SCAN gives In₂NP (P3m1, No. 156) an E_f of -0.02 eV/atom. PET-OMat-S (machine-learned potential) predicts that WNbTe4 (P21/m) (remark: doubtful: it includes the strain energy of another functional's geometry) has an E_f of -0.23 eV/atom. PBEsol+D3(BJ) gives AlCuSSe (R3m, No. 160) an E_f of -0.65 eV/atom. SevenNet-0 (machine-learned potential) gives O₆PbSc₂Zr (P4/mmm, No. 123) an E_f of -2.54 eV/atom.